{"formula": "hydroxylated (-111)-oriented monoclinic HfO₂ surface with 2.3 × 10¹⁴ terminal and 2.3 × 10¹⁴ bridging OH per cm²", "case": "band of the bend of OH bonded to two Hf (mixed with the Hf-O stretch of OH bonded to two Hf; the 3rd highest in wavenumber of 3 such; one mode per cell) at the reacting site before the step O-HfCl3* + H2O → O-HfCl2(OH)* + HCl (earlier: HfCl4 binds at O-H and loses Cl as HCl), 1.3 nm² surface cell", "xc": "rev-vdW-DF2", "remark": "not checked against measurements", "IR intensity per cell with the field normal to the surface [km/mol]": 16}
{"formula": "the Σ57 (871)[-111] symmetric tilt grain boundary in bcc W", "xc": "r2SCAN meta-GGA", "remark": "this method missed its lab check", "grain boundary energy per unit area [J/m²]": 2.054, "interfacial excess volume per unit area [Å]": 0.21}